First-principles data

Task: estimate the hybrid DFT (HSE06) result for Na₂TlInBr₄ (Imma, No. 74).
Answer: calculated band gap 3.08 eV

Q: What does PBEsol+DMFT give for Co4Ni4N (I4/mmm) (+3.6% uniaxial strain along [001])?
A: The calculated band gap is 0.00 eV.

Q: What does r2SCAN+D3(BJ) give for VTiNbS₆ (R3, No. 146) (in the unit cell of VHfNbS₆)?
A: The calculated band gap is 0.00 eV.

Q: What does HSE06+D3(BJ) give for Ta₄MoSe₁₀ (Cm, No. 8) (remark: doubtful)?
A: The calculated band gap is 0.21 eV.

Task: estimate the HSE06+D3(BJ) result for C₈H₄Br₂O₂ (C2/c, No. 15).
Answer: calculated band gap 4.68 eV

Q: What does r2SCANh give for arsenic trioxide (R3m, No. 160) (uniaxial strain ε = -2% along [11̄00])?
A: The calculated band gap is 4.51 eV.
In the lab, unstrained As2O3 (phase not stated) shows a band gap of 4.0 eV (approximate value).

Q: What does DFT-PBEsol give for Mn₂Au₅ (C2/m, No. 12) (treated as non-magnetic)?
A: The calculated band gap is 0.00 eV.

Q: What does PBEsol+DMFT give for FeCoNi₄ (C2/m, No. 12) (in the unit cell of FePdNi₄)?
A: The calculated band gap is 0.00 eV.